Computed values

* hexagonal GaTe in P63/mmc, Ni at the Ga position (Ni_Ga), sublattice concentration 1/16: r2SCAN+rVV10 theoretical energy separation between the highest filled and lowest empty states 0.000 eV